## CoIO₆Rb in P312, neutral Oᵢ, 27 atoms/cell
r²SCAN+rVV10 results
electronic DOS in a window of about ±0.4 eV centered on the Fermi energy: 0.096 states/eV per atom
spin polarisation near the Fermi level: -75.29 %
total spin moment per cell: 3 μ_B
largest local magnetic moment (spin contribution): 0.761 μ_B

## B₂CLa in R3̄m
r²SCAN results
electronic DOS in a window of about ±0.4 eV centered on the Fermi energy: 0.278 states/eV per atom

## Ba3ScPb2O9 in P-3m1, Sb substituting for Pb, 1 in 4
r²SCAN results
electronic DOS in a window of about ±0.4 eV centered on the Fermi energy: 0.567 states/eV per atom

## Au₅CuNi₃ in Fmm2
GGA-PBEsol results
electronic DOS in a window of about ±0.4 eV centered on the Fermi energy: 1.107 states/eV per atom
energy of mixing ΔE_mix (reference states: Au₅Cu₄ and Au₅Ni₄, both in space group I4/mmm): -4.458 meV per atom